monoclinic ZrPd2CoSi4 (Pm) by PBEsol -> E_f -0.61 eV per atom
hexagonal CsLuTe2 (P63/mmc) by HSE06 -> E_f -1.54 eV per atom
tetragonal Co2CrS4 (I-42m) by LDA (remark: doubtful: it includes the strain energy of another functional's geometry) -> E_f -0.61 eV per atom
orthorhombic Sb2Te3 (Fmm2) by LDA (remark: doubtful: it includes the strain energy of another functional's geometry) -> E_f -0.08 eV per atom [observed: Sb2Te3 (rhombohedral, R-3m): formation enthalpy = -56.5 kJ/mol (298 K)]
trigonal IrAlCoCu (P3m1) by revTPSS (remark: doubtful: it includes the strain energy of another functional's geometry) -> E_f -0.05 eV per atom
rhombohedral PbHg2MgTe4 (R3m) by LAK (remark: doubtful: it includes the strain energy of another functional's geometry) -> E_f -0.31 eV per atom
TiCo6Ge6 (P6/mmm) by HSE06 (remark: doubtful: it includes the strain energy of another functional's geometry) -> E_f -0.05 eV per atom
orthorhombic Ti2NbSb (Ama2) by OFR2 (remark: doubtful: it includes the strain energy of another functional's geometry) -> E_f -0.38 eV per atom